Computed values

r2SCAN on r2SCAN+rVV10 geometries predicts that the reaction Si-O + NH3 → Si-NH2 + H-O of one molecule with one Si-O bond in low-density non-crystalline SiO2 (mean over 3 typical bonds) (remark: barely checked against measurements; the glass is a bond-switching model; probably about 0.2 eV too low, to judge by coupled cluster on molecules) has an ETS (vs. free gas + empty glass) of 1.95 eV.